Simulation summary

* LaCoSb2 in P4/nmm, (101) surface, 11.9 Å film: hybrid DFT (HSE06) total magnetic moment per atom 0.47 μ_B/atom
* La3CuO6 in P2/m, (110) slab, 9.5 Å slab: hybrid DFT (HSE06) theoretical Eg 2.28 eV
* Ba3ScFe2O9 in P-3m1, neutral Sc-on-Ba antisite (site 2 of 2), 30-atom cell: DFT (PBEsol) electronic density of states near the Fermi level (within about 0.4 eV) 0.264 states/eV per atom, spin polarisation near the Fermi level -54.60 %, M_tot per cell 13 μB, largest atomic spin magnetic moment 3.605 μB
* Sc3MnC3 in Cmcm, (001) slab, 4.7 Å slab: hybrid DFT (HSE06) electronic density of states near the Fermi level (within about 0.2 eV) 0.551 states/eV per atom
* SrCa2Zn2 in Cmmm, (100) slab, 6.6 Å slab: DFT (r2SCAN) (remark: doubtful) electronic density of states near the Fermi level (within about 0.2 eV) 0.840 states/eV per atom
* W3RuIr2 in P4/mmm, (101) slab, 10.7 Å slab: DFT (r2SCAN) surface energy γ 3.38 J/m^2
* Ti2PdS6 in P-1: rev-vdW-DF2 (remark: doubtful: it includes the strain energy of another functional's geometry) E_form -1.01 eV atom⁻¹
* MgFeF4 in C2/c, Cl substituting for F (next to 1 Fe and 2 Mg), 1 in 16: hybrid DFT (HSE06) (remark: doubtful: it includes the strain energy of another functional's geometry) energy of substitution 2.98 eV
* TiTaC in P3m1, (11-20) slab, 7.6 Å slab: optB88-vdW work function Φ 3.09 eV
* Ag2CrBr6 in R-3, two-dimensional (2D) nanosheet, 2-layer slab: DFT (r2SCAN) work function Φ 6.51 eV
* CdNiF4, film with its surfaces parallel to the (010) planes, ~10 Å slab cut parallel to {110} of the tetragonal parent structure, with Cl occupying the outermost F sites: DFT (r2SCAN) CBM depth below vacuum 5.08 eV
* Sc3GeS2 in P-3m1, Co dopant on a Ge site (Co_Ge), 1/4 substitution: DFT-LDA electronic density of states near the Fermi level (within about 0.4 eV) 0.520 states/eV per atom